Calculated properties

r2SCAN gives the (210) surface of rutile SnO2 (space group P42/mnm) a surface energy of 1.61 J/m².